| compound | case | functional | remark | O K-edge absorption intensity at the top of peak 1 of 2 (as a cross section) [Mb] | σ_peak (O K-edge, 2nd of 2 peaks) [Mb] |
|---|---|---|---|---|---|
| low-density a-InGaZnO₄ (ρ = 5.53 g/cm³) | O atom (neighbours Ga at 1.82 Å (which has 4 O), Ga at 1.86 Å (5 O), Zn at 2.07 Å (5 O)), non-defective cell, melt-quench realization 2, spectrum broadened by 1 eV, photon energies calibrated using the experimental ZnO peak | LAK with a full core hole on r2SCAN geometries | not checked against measurements; a learned potential made the glass | 1.13 | 0.47 |